First-principles data

When PdAuF6 (P-1, triclinic) (T = 300 K) is calculated with r²SCAN+rVV10, the lattice thermal conductivity (a) is 2.4 W/(m K), the lattice thermal conductivity (b) is 2.2 W/(m K) and the lattice thermal conductivity (c) is 3.9 W/(m K). We ran r²SCAN+rVV10 on SrGaAlSe4 (P4/nbm) (at 300 K) and found that its lattice thermal conductivity is 2.9 W/(m K), its isotopically pure lattice thermal conductivity is 2.9 W/(m K), its lattice thermal conductivity in 100 nm grains is 2.0 W/(m K), its lattice thermal diffusivity is 2.0 mm²/s, its isochoric heat capacity is 1.46 MJ/(m³ K) and its heat capacity weighted anharmonic linewidth percent of frequency is 1.2. We ran r²SCAN on fluorcaphite (SrCa4(PO4)3F) (T = 300 K) and found that its lattice thermal conductivity is 1.5 W/(m K), its isotopically pure lattice thermal conductivity is 1.5 W/(m K), its lattice thermal conductivity in 100 nm grains is 1.4 W/(m K), its lattice thermal diffusivity is 0.65 mm²/s, its isochoric heat capacity is 2.29 MJ/(m³ K) and its heat capacity weighted anharmonic linewidth percent of frequency is 3.5. When Th3P4-type Th3As4 (T = 300 K) is calculated with r²SCAN+rVV10, the lattice thermal conductivity is 3.8 W/(m K), the isotopically pure lattice thermal conductivity is 3.8 W/(m K), the lattice thermal conductivity in 100 nm grains is 2.6 W/(m K), the lattice thermal diffusivity is 2.4 mm²/s, the isochoric heat capacity is 1.60 MJ/(m³ K) and the heat capacity weighted anharmonic linewidth percent of frequency is 0.62. In the lab, it shows a thermal conductivity of 5.44 W/(m K).